Calculated properties

PBEsol run on BaPtGa3 (space group I4mm) finished: density of states within about 0.4 eV of the Fermi level = 0.491 states/eV per atom
LDA run on ZnPbTi4N2 (space group P-6m2), V(Ti)^{0} center (site 1 of 2), pure-element reservoirs, 32-atom supercell (remark: doubtful: it includes the strain energy of another functional's geometry) finished: defect formation energy = 3.73 eV
HSE06+D3 run on H4NI (space group P4/nmm), S(I) center, sublattice concentration 1/8 (remark: doubtful) finished: theoretical widest gap near the Fermi level = 2.310 eV
BEEF-vdW run on In3N2P (space group Imm2), (100) surface, 5.6 Å thin film finished: electron affinity = 4.67 eV